Simulation summary

crystal	symmetry	functional	volume [A^3/atom]
GdSbSO2	No. 8	GGA-PBEsol	19.5
Au5Co	No. 12	GGA-PBEsol	16.0